Calculated properties

- monoclinic HfO₂, (Cuᵢ–In_Hf) defect complex, charge +1, spin 1/2, about C1 symmetry, nucleus: Hf with 7 O at 2.04 to 2.25 Å, 3.78 Å from the atom with the most spin: DFT-HSE06 (remark: hardly checked against measurements for such a metal; the isotropic part lacks core polarization) A_iso(¹⁷⁷Hf) 3.00 MHz, ¹⁷⁷Hf anisotropic hyperfine parameter b (A∥ = a + 2b) 0.72 MHz
- ZrHfO₄ (Pc, #7), (Hᵢ–Y_Zr) defect complex, polar orthorhombic phase, Hf and Zr in alternate (001) planes, charge -1, spin 1/2, about C1 symmetry, nucleus: Hf with 7 O at 2.04 to 2.28 Å and 1 H at 2.40 Å, 3.38 Å from the atom with the most spin: PBEsol on HSE06 geometries (remark: hardly checked against measurements for such a metal; this charge is never the stable one; the isotropic part lacks core polarization) A_iso(¹⁷⁷Hf) -6.11 MHz, ¹⁷⁷Hf anisotropic hyperfine parameter b (A∥ = a + 2b) 1.18 MHz